Simulation summary

crystal  system  method  remark  result
low-cristobalite SiO<sub>2</sub>(101) carrying 4.9 single (Q³) SiOH groups per 100 Å²  reaction La-O-H* + Sn(NMe2)4 → La-O-Sn(NMe2)3* + HNMe2 (next cycle's ligand exchange; following O-H* + LaCp3 → O-La(C5H5)2* + CpH and then O-La(C5H5)2* + H2O → O-La(C5H5)(OH)* + CpH and then O-La(C5H5)(OH)* + H2O → O-La(OH)2* + CpH; the grafted La is bonded to two O and two OH of the surface), cell area 1.63 nm²  r2SCAN+rVV10  not checked against measurements; the reference surface relaxed to a lower form; the starting fragment isn't quite the equation's  energy of adsorption of the unreacted species (exothermic taken as negative) -1.99 eV; energy of the separated products relative to the separated reactants -1.31 eV; energy of reaction with all products still adsorbed, relative to the isolated reactants -2.24 eV; desorption energy of the gas-phase product 0.93 eV
hydrogen-passivated Si(100)-2×1 surface with one hydrogen atom on each dimer atom  etch step (*Si)2SiI2 + HI(g) → (*Si)SiI3 + *SiH (HI breaking the Si-Si back bond; once the site has reacted with 1 HI), cell area 1.18 nm²  HSE06-D3(BJ)//r2SCAN+rVV10 with a ωB97M-V cluster correction  not checked against measurements  adsorption energy of the pre-reaction complex (negative if exothermic) -0.22 eV; E(product) − E(separated reactants) -0.62 eV